DFT results

crystal	system	functional	remark	result
Pca2_1 ZrO2 (111) slab in vacuum (8 cation layers)	polar c axis, bare surfaces	r2SCAN+rVV10	not checked against measurements	mean bond length of oxygen with 2 cation neighbours on the negatively polarised face 2.00 Å; mean Bader charge on O atoms coordinated to 2 cations on the negatively poled surface -1.25 e; mean bond length of oxygen with 3 cation neighbours on the negatively polarised face 2.15 Å; mean Bader charge on O atoms coordinated to 3 cations on the negatively poled surface -1.34 e; mean bond length of oxygen with 4 cation neighbours on the negatively polarised face 2.21 Å; mean Bader charge on O atoms coordinated to 4 cations on the negatively poled surface -1.34 e
M-phase (P21/c) HfO2 (110) film with 8 layers of metal ions and vacuum on both sides	no adsorbates	r2SCAN+rVV10	not checked against measurements	mean surface M–(μ_2-O) bond distance 1.98 Å; average Bader charge on surface O atoms bonded to 2 cations -1.25 e; mean surface M–(μ_3-O) bond distance 2.10 Å; average Bader charge on surface O atoms bonded to 3 cations -1.31 e
a free-standing (100) film of 8 cation layers cut from polar orthorhombic (Pca21) Hf0.5Zr0.5O2	polar axis c, Hf and Zr in alternate planes, bare	r2SCAN+rVV10	not checked against measurements	⟨M–O⟩ bond length of 2-coordinated O at the positive polar (P⁺) termination 2.02 Å; mean QTAIM charge of O with 2 nearest-neighbour cations at the polarisation's positive face -1.27 e; ⟨M–O⟩ bond length of 3-coordinated O at the positive polar (P⁺) termination 2.08 Å; mean QTAIM charge of O with 3 nearest-neighbour cations at the polarisation's positive face -1.31 e; ⟨M–O⟩ bond length of 4-coordinated O at the positive polar (P⁺) termination 2.23 Å; mean QTAIM charge of O with 4 nearest-neighbour cations at the polarisation's positive face -1.34 e
substrate-free brookite-type TiO2 film ((111) orientation, 5 cation layers)	Miller indices referred to a 9.2 × 5.4 × 5.1 Å cell, clean surface	r2SCAN+rVV10	not checked against measurements	mean surface M–(μ_2-O) bond distance 1.83 Å; average Bader charge on surface O atoms bonded to 2 cations -1.06 e; mean surface M–(μ_3-O) bond distance 1.97 Å; average Bader charge on surface O atoms bonded to 3 cations -1.19 e
a free-standing (001) film of 10 cation layers cut from rutile (P42/mnm) GeO2	bare	r2SCAN+rVV10	not checked against measurements	mean surface M–(μ_2-O) bond distance 1.88 Å; average Bader charge on surface O atoms bonded to 2 cations -1.17 e